Computed values

Calculations on Zn₂MgBaF₈ [P1̄, No. 2] with r²SCAN yield an electron band mass of 0.56 m0.